DFT results

At the transition-state theory on r²SCAN+rVV10 level, one NH3 molecule in amorphous phase of GeSe2 (bottleneck geometry for a single cell: centre to nearest atom of the empty glass 2.26 Å, shortest guest–glass separation H···Se 2.66 Å) (remark: not checked against measurements; a learned potential made the glass; may hold only below about 10^2 Pa; one of the path's saddles is unconfirmed, so the barrier may be too low; a lower path may be missing; uncertain by an order of magnitude or more; a real film may be far more permeable) shows a log10 of the permeability in mol/(m s Pa) (that cell's, dilute gas, 25 °C) of -21.0.